Computed values

Task: estimate the HSE06 result for CsBaSb [P4/nmm].
Answer: calculated bandgap 1.55 eV